DFT results

| compound | space group | system | theory | remark | result |
|---|---|---|---|---|---|
| Mg3Cd4S5Se2 | R3m | - | MACE-MPA-0 (machine-learned potential) | - | E_f -0.93 eV per atom |
| MoTaV₂Ge₂ | P4mm | - | PBEsol | doubtful: the cell is unstable against strain in DFT | C11 193.6 GPa; C12 276.9 GPa; C13 146.4 GPa; C33 365.8 GPa; C44 66.30 GPa |
| MgAs₄O₈ | P1̄ | - | OFR2 | - | theoretical smallest direct gap 1.830 eV |
| NbRhPtZn | F222 | - | PBEsol+DMFT | - | largest screened d-shell local moment in the paramagnetic phase 0.137 μ_B; highest instantaneous on-site magnetic moment of the d electrons 1.718 μ_B; m*/m_band 1.123 |
| Au₈MnCu₃ | C2/m | - | HISS | - | theoretical energy band gap 0.00 eV |
| La₃Rh₂In₃ | P6̄2m | at the lattice parameters of Sc₃Rh₂In₃ | WC | - | mean density of states in a window of roughly ±0.2 eV centred on E_F 0.726 states/eV per atom |
| HCdOF | Pnma | - | vdW-DF-cx | - | theoretical smallest direct gap 1.990 eV |
| Pb₄S₂SeTe | I4̄m2 | pressurized to 1.5 GPa | SevenNet-0 (machine-learned potential) | - | mean atomic volume 29.1 Å³ per atom |
| TaNbW₂ | Imm2 | - | r²SCAN | - | λ 0.337; mean free path of electrons at 300 K 11.76 nm |
| MoNi6In | P4/mmm | - | HSE06 | - | theoretical energy band gap 0.00 eV |
| WVGeSi₃ | Cm | - | PBEsol | - | polycrystalline P-wave velocity 7.120 km/s; transverse elastic wave velocity in the polycrystal 4.452 km/s; Θ_D (elastic) 615.2 K |
| Sr₂PbSnO | P4/mmm | - | HSE06 | - | E_f -1.18 eV per atom |
| SrMgZnGa₂ | I4̄m2 | pressurized to 2 GPa | HISS | - | mean atomic volume 21.4 Å³ per atom |
| BaAu₂HfSe₃S | P1 | at the lattice parameters of BaAg₂HfSe₃S | r²SCAN | - | lowest zone-center optical phonon frequency (negative if imaginary) 34.69 cm⁻¹; one-third of the trace of the high-frequency dielectric tensor 7.179; zero-frequency electronic refractive index (directional average) 2.679 |
| TlCdFI₂ | P2₁/m | at the lattice parameters of TlCdFBr₂ | DD-PBE0 | - | theoretical energy band gap 3.07 eV |
| WInO₄ | P2₁/c | -3.6% axial strain in the [100] direction | HSE06 | - | mean atomic volume 11.8 Å³ per atom |
| RbLiSe | P4/nmm | - | PBEsol | - | mean atomic volume 25.7 Å³ per atom |
| SrAg₂SiSSe₃ | P1 | - | DD-RSH-CAM+SOC | - | theoretical smallest direct gap 1.982 eV |
| AgCuMn2O4 | P-6m2 | - | PBEsol | not the ground state | density ρ 6.162 g/cm³; average nearest-neighbor distance ⟨d_NN⟩ 1.943 Å; a-axis length 3.021 Å; unit-cell parameter c 11.77 Å; mean Mn-site bond distance (CN = 6) 2.005 Å |
| RbBTiO₄ | F4̄3m | - | PET-OMat-S (machine-learned potential) | - | B_0 117 GPa |
| SrSbAsO₆ | P312 | - | HSE06+BSE | - | binding energy of the lowest Q = 0 exciton 0.881 eV; spectral position of the lowest-energy bright exciton 4.368 eV; RI at 589 nm (incl. excitons) 1.887 |
| LiRhSe₂ | R3m | - | HSE06 | - | density ρ 5.682 g/cm³; average nearest-neighbor distance ⟨d_NN⟩ 2.500 Å; a-axis length 3.718 Å; unit-cell parameter c 19.61 Å; mean Li-site bond distance (CN = 5) 2.616 Å |
| Cs₂InAs | Amm2 | - | r²SCAN | - | E_f -0.47 eV per atom |
| Ti₄InMgC₂ | P6̄m2 | - | SCAN | - | mean atomic volume 15.1 Å³ per atom |
| MgCd₄O₅ | I4/m | under biaxial strain of -2% in the (100) plane | HSE06 | - | mean atomic volume 12.1 Å³ per atom |
| Ba₂Zn₂GePb | Amm2 | - | SG4 | - | mean density of states in a window of roughly ±0.4 eV centred on E_F 0.415 states/eV per atom |
| Ba₂OsBiO₆ | R3̄ | -0.75% axial strain in the [11̄00] direction | SOGGA | not the ground state; doubtful: the cells may differ in a second way, such as a distortion that only some of them made, so their differences needn't come from the stated change | strain energy 0.935 meV per atom; uniaxial stress (+ tensile, − compressive) 1.609 GPa |
| AuAgCu2 | I4/mmm | - | r2SCAN+D3(BJ) | - | mean density of states in a window of roughly ±0.2 eV centred on E_F 0.274 states/eV per atom; average electron speed at the Fermi level 11.76 10⁵ m/s; isotropically averaged Drude plasma energy 8.609 eV; intraband plasma energy for polarisation parallel to the basal plane 8.567 eV; ħω_p,c 8.694 eV; direction-averaged ρλ 8.146 10⁻¹⁶ Ω m² |
| PdAl₂F₆ | Fm3̄m | - | SevenNet-l3i5 (machine-learned potential) | without LO-TO splitting | ω_max(Γ) 537 cm⁻¹ |
| SrMg2As2O8 | R-3 | - | r2SCAN+D3(BJ) | without LO-TO splitting | ω_max(Γ) 919 cm⁻¹ |
| NbAgCo3Ni | R3m | - | r²SCAN | - | net magnetization 0.70 Bohr magnetons per atom |
| Hf₃Ge₃N₈ | R3̄m | - | r2SCAN+D3(BJ) | - | hole eff. mass (directional harmonic avg.) 0.711 m₀; Γ-point frequency of the computational cell's topmost phonon branch 872.1 cm⁻¹; mixing energy relative to Ge₃N₄ and Hf₃N₄ in the Fd3̄m structure 197.0 meV per atom |